Computed values

When Ca3ZnO4 (I4/mmm) is calculated with r2SCAN meta-GGA, the ρ$_{calc}$ is 4.058 g cm⁻³, the mean distance to the closest neighbouring atom is 2.244 Å, the a-axis length is 4.716 Å, the lattice constant c is 9.186 Å and the mean bond length between the Ca site and its 6 nearest neighbours is 2.358 Å.
When Ga$_{5}$PAs$_{3}$Sb (R3m, rhombohedral) is calculated with GFN1-xTB (tight binding), the lowest Γ-point phonon frequency excluding acoustic modes (imaginary reported as negative) is 22.50 cm⁻¹.
When Ag2CdGeS4 (I-4) (+0.75% biaxial strain in the (001) plane) is calculated with DFT (PBEsol) (remark: without LO-TO splitting), the maximum zone-center phonon frequency (no LO-TO splitting) is 356 cm⁻¹.
When kesterite copper zinc tin selenide (I$\bar{4}$, tetragonal) (+3% shear strain between [110] and [001]) is calculated with r2SCAN+D3(BJ), the strain-induced change in total energy is 2.415 meV atom⁻¹ and the shear component of the stress tensor is 1.135 GPa.
When LuZr$_{3}$ (P4/mmm, tetragonal) is calculated with r2SCAN meta-GGA, the cell volume per atom is 25 Å³ per atom.
When Zn$_{3}$InAlS$_{6}$ (R3m, rhombohedral) is calculated with DFT-LDA, the cell volume per atom is 19 Å³ per atom.
We ran optB88-vdW on Ti$_{2}$AlSb$_{3}$ (P$\bar{4}$m2, tetragonal) and found that its formation energy per atom is -0.4 eV per atom.
When Hf2SnS4Se2 (P-3m1) (+1.8% shear strain between [0001] and [1-100]) is calculated with r2SCAN+D3(BJ)-ATM, the calculated electronic band gap is 0.8 eV.
When Ti$_{6}$CuSn$_{2}$ (P$\bar{6}$2m, hexagonal) is calculated with BEEF-vdW, the density of electronic states g(E) within roughly 0.2 eV on either side of the Fermi level is 1.154 states/eV per atom.
We ran HSE06 hybrid DFT on CaP$_{4}$ (P2$_{1}$/c, monoclinic) and found that its cell volume per atom is 23 Å³ per atom.
When Pb$_{3}$HgSTe$_{3}$ (R3m, rhombohedral) is calculated with PET-MAD-S 1.6 (machine-learned potential), the lowest Γ-point phonon frequency excluding acoustic modes (imaginary reported as negative) is 30.86 cm⁻¹.
We ran r2SCAN meta-GGA on CaSiPAs (I2$_{1}$2$_{1}$2$_{1}$, orthorhombic) and found that its ρ$_{calc}$ is 3.154 g cm⁻³, its mean distance to the closest neighbouring atom is 2.431 Å, its a-axis length is 6.684 Å, its b is 6.720 Å, its lattice constant c is 8.160 Å and its mean bond length between the Ca site and its 4 nearest neighbours is 2.935 Å.
When NaCl-type zinc(II) selenide (+3% biaxial strain in the (001) plane) is calculated with r2SCAN meta-GGA, the ρ$_{calc}$ is 6.164 g cm⁻³, the mean distance to the closest neighbouring atom is 2.594 Å, the smallest first-neighbour distance of selenium is 2.594 Å, the longest Se bond length in the first coordination shell is 2.738 Å and the strain along the (001) plane normal is -2.411 %. As measured, unstrained ZnSe (F-43m) has a density of 5.266 g/cm³.
We ran HSE06 hybrid DFT on In$_{7}$AlP$_{8}$ (F$\bar{4}$3m, cubic) and found that its cell volume per atom is 25 Å³ per atom.
When GaAl$_{4}$As$_{4}$Sb (Imm2, orthorhombic) (on the lattice of InAl4As4Sb) is calculated with r2SCAN meta-GGA, the mean distance to the closest neighbouring atom is 2.524 Å and the mean bond length between the Ga site and its 4 nearest neighbours is 2.516 Å.
We ran EAM (force field) on NiCu$_{4}$ (I4/m, tetragonal) (remark: without LO-TO splitting) and found that its maximum zone-center phonon frequency (no LO-TO splitting) is 243 cm⁻¹.
When CuAuAgIn (P4$_{2}$/mmc, tetragonal) (on the lattice of PdAuAgIn) is calculated with DFT (PBEsol), the phonon-limited in-plane resistivity ρ$_{ab}$ at 300 K is 7.239 micro-ohm cm, the phonon-limited resistivity along the c axis at 300 K is 9.670 micro-ohm cm, the λ is 0.449 and the electron mean free path at 300 K is 11.65 nm.
When KScIn$_{2}$Br$_{6}$ (R3, rhombohedral) is calculated with r2SCAN meta-GGA, the formation energy per atom is -1.6 eV per atom.
We ran r2SCAN+D3(BJ) on Rb$_{4}$KH$_{5}$ (R$\bar{3}$m, rhombohedral) and found that its orientationally averaged electronic relative permittivity ε$_{r}$,∞ is 2.632, its isotropically averaged refractive index n(λ → ∞) is 1.622 and its birefringence (n$_{e}$ − n$_{o}$) is 0.001.
We ran HSE06 hybrid DFT on ZnCu$_{3}$ (Fm$\bar{3}$m, cubic) and found that its formation energy per atom is -0.1 eV per atom. As measured, ZnCu3 (phase not stated) has a formation enthalpy of -30.1 kJ/mol, or -0.0781 eV/atom (298 K).
When AuMg$_{5}$ (P$\bar{6}$2m, hexagonal) is calculated with r2SCAN meta-GGA, the density of electronic states g(E) within roughly 0.2 eV on either side of the Fermi level is 0.261 states/eV per atom.
We ran DFT (PBEsol) on Ga$_{2}$NAs (P$\bar{4}$m2, tetragonal) (+4.5% shear strain between [110] and [001]) and found that its strain-induced change in total energy is 6.783 meV atom⁻¹ and its shear component of the stress tensor is 2.967 GPa.
When Pb$_{3}$Ge$_{2}$Sn (P3m1, trigonal) is calculated with PET-OMat-S (machine-learned potential), the elastic modulus C$_{44}$ is 9.62 GPa, the Hill-averaged Poisson ratio is 0.382, the longitudinal sound speed in the polycrystalline material is 2.387 km/s, the polycrystalline transverse sound velocity is 1.043 km/s and the Debye temperature Θ$_{D}$ from the average sound velocity is 107.7 K.
We ran DFT (PBEsol) on TlLaTe$_{2}$ (R3m, rhombohedral) and found that its bulk modulus B$_{0}$ is 32 GPa.
When Na2MgHgF6 (R3) is calculated with rev-vdW-DF2, the cell volume per atom is 14 Å³ per atom.
When Cs$_{2}$KMoBr$_{6}$ (Fm$\bar{3}$m, cubic) is calculated with DD-r2SCANH, the magnetic moment is 0.3 μ_B/atom.
When Zr$_{2}$Pd$_{3}$Si (R$\bar{3}$m, rhombohedral) is calculated with DFT (PBEsol), the cell volume per atom is 16 Å³ per atom.
We ran DFT (PBEsol) on ferroelectric LN (R3c, rhombohedral) (+1% biaxial strain in the (0001) plane) and found that its calculated electronic band gap is 3.5 eV. Measurements on unstrained LiNbO3 (R3c) find a band gap of 4.0 eV (approximate value).
We ran HSE06 hybrid DFT on magnesium carbonate (P321, trigonal) (+1% uniaxial strain along [0001]) and found that its calculated minimum direct energy gap is 7.175 eV.
We ran B3LYP on Al$_{2}$PSb (P$\bar{4}$m2, tetragonal) (+2% biaxial strain in the (110) plane, other dimensions held) and found that its calculated electronic band gap is 1.8 eV.
When tungsten semicarbide (R$\bar{3}$m, rhombohedral) is calculated with PET-OMAD-S (machine-learned potential), the cell volume per atom is 12 Å³ per atom.
We ran DFT (PBEsol) on Al3N2P (Imm2) (+0.8% biaxial strain in the (001) plane) and found that its lowest Γ-point phonon frequency excluding acoustic modes (imaginary reported as negative) is 181.8 cm⁻¹.